Computed values

compound, case, functional, remark, ⁴³Ca principal hyperfine constant A_1 (smallest in magnitude) [MHz], ⁴³Ca hyperfine tensor eigenvalue of intermediate absolute value [MHz], ⁴³Ca principal hyperfine constant A_3 (largest in magnitude) [MHz]
aluminum nitride, "defect pair of a calcium substitutional on aluminum and a beryllium substitutional on aluminum, charge -1, spin 1/2, about C1 symmetry, nucleus: Ca with 5 N at 2.18 to 2.92 Å, part of the defect, 2.21 Å from the atom with the most spin", DFT-HSE06, the isotropic part lacks core polarization, -17.7, -17.8, -41.0